Computed values

compound & symmetry & functional & result \\
\hline
tetragonal AlZnCu$_4$TiSc & P4/mmm & DFT-r2SCAN & electrons per atom (filled shells, Zn 3d) 10; band centre from the Fermi level (filled shells, Zn 3d) -7.21 eV; electrons per atom (filled shells, Al 3p) 3.0; band centre from the Fermi level (filled shells, Al 3p) -3.37 eV \\
cubic Rh$_7$Tb$_4$Sb$_6$ & Im$\bar{3}$m & DFT-r2SCAN & states at the Fermi level per eV per atom of its element (Tb 5d) 0.39; states at the Fermi level per eV per atom of its element (Rh 4d) 0.63; states at the Fermi level per eV per atom of its element (Sb 5s) 0.048; states at the Fermi level per eV per atom of its element (Sb 5p) 0.25 \\
orthorhombic Zn$_7$Co$_5$Zr & Imm2 & r2SCAN + spin-orbit coupling & spin magnetisation 0.53 T \\
monoclinic Au$_6$Ba$_2$GeSi & C2/m & DFT-r2SCAN & mean Bader basin volume (Ba) 27.2 Å³; mean Bader basin volume (Au) 26.2 Å³; mean Bader basin volume (Ge) 17.3 Å³; mean Bader basin volume (Si) 10.5 Å³ \\
ScHfIr & Pnma & DFT-r2SCAN & states at Fermi level with spin-orbit coupling 0.88 per eV per atom; cohesive energy with spin-orbit coupling 6.35 eV/atom \\
Sr2Pt4CuAl3 & P-4m2 & DFT-r2SCAN & permittivity at 633 nm (ε1) -6.9; permittivity at 633 nm (ε2) 14 \\
tetragonal BaCu$_4$VO$_{17}$P$_4$ & P42$_1$2 & r2SCAN+U & gap slope with pressure 32.0 meV/GPa; computed gap slope with log volume -2.42 eV; computed least direct gap slope with log volume -2.51 eV; log moment slope with log volume 0.00; hydrostatic bulk modulus 75.6 GPa \\
FrTl3Br4 & Cmmm & r2SCAN+rVV10 & hole mass (along a) 1.0 m_e; hole mass (along c) 1.3 m_e; hole mass (along b) 1.6 m_e \\
monoclinic ScEr$_2$K$_3$Se$_6$ & C2/m & r2SCAN+rVV10 & electron mass (along b) 0.53 m_e; electron mass (at 3° from a) 0.55 m_e; electron mass (at 3° from the normal to the ab plane) 0.93 m_e \\
monoclinic C$_9$H$_{12}$BNO$_4$ & P2$_1$ & r2SCAN+rVV10 & nearest neighbours (H–O) 0.97 Å; nearest neighbours (H–N) 1.03 Å; nearest neighbours (C–H) 1.08 Å; nearest neighbours (C–O) 1.25 Å; nearest neighbours (B–O) 1.35 Å; nearest neighbours (C–C) 1.39 Å \\
LaMgAuGa$_{2}$ & #44 & DFT-r2SCAN & unscreened plasma energy of free electrons 4.41 eV; least unscreened plasma energy over polarisations 4.04 eV; lowest plasmon 12.55 eV; plasmonic quality −ε1/ε2 at 633 nm 0.13; sunlight absorbed by an opaque piece 42 %; daylight through a 10 nm film 22 % \\
triclinic C$_{14}$H$_{18}$F$_4$I$_2$N$_2$S$_2$ & P$\bar{1}$ & r2SCAN+rVV10 & mean Bader basin volume (C) 8.6 Å³; mean Bader basin volume (H) 6.0 Å³; mean Bader basin volume (N) 11.3 Å³; mean Bader basin volume (S) 26.5 Å³; mean Bader basin volume (I) 39.8 Å³; mean Bader basin volume (F) 15.1 Å³ \\
tetragonal RuAcSiH & P4/nmm & DFT-r2SCAN & mean interband ε2 from 800 to 2500 nm 19 \\
triclinic C$_{18}$H$_{34}$N$_4$O$_6$ & P$\bar{1}$ & r2SCAN+rVV10 & mean Bader charge (C) 0.45 e; mean Bader charge (H) 0.13 e; mean Bader charge (O) -1.27 e; mean Bader charge (N) -1.26 e \\
tetragonal SnZn$_3$Rh$_4$ & P4/mmm & DFT-r2SCAN & nearest neighbours (Rh–Zn) 2.61 Å; nearest neighbours (Rh–Sn) 2.66 Å \\
KCuTcCl6 & P-31c & r2SCAN+rVV10 shifted to the HSE06 gap & computed onset above band gap 0.00 eV; onset of direct absorption at 10 per μm 1.33 eV; direct absorption at 589 nm 0.00 per μm; efficiency of an ideal solar cell 0.5 μm thick by direct absorption 28.0 % \\